formula	system	method	remark	result
Si(110) surface with all other surface sites capped by H	reaction SiH4(g) → SiH3* + H* (dissociative adsorption) at two bonded surface atoms (bare Si and bare Si), 1.25 nm² cell	HSE06-D3(BJ)//r²SCAN+rVV10 with a CCSD(T) cluster correction	not checked against measurements	adsorption energy of the reactant before it reacts (negative values mean binding) -0.32 eV; ΔE_rxn from the separated reactants to the product -2.35 eV
amorphous SiO2 with 4.1 OH per nm²	etch step (*O)2SiF2 + PF5(g) → (*O)SiF3 + *OPF4 (PF5 breaking the Si-O back bond; once the site has reacted with 1 HF), at the Si that starts bonded to F at 1.57, F at 1.58, O at 1.59 and O at 1.61 Å, whose 1.59 Å bond breaks, 1.45 nm² cell	r²SCAN+rVV10	not checked against measurements; one patch of a glass that a learned potential made; one site of one small amorphous model; the surface is metastable, as it has a lower form	ΔE_ads prior to reaction (< 0 when bound) -0.56 eV; reaction energy ΔEr (product relative to isolated reactants) -0.63 eV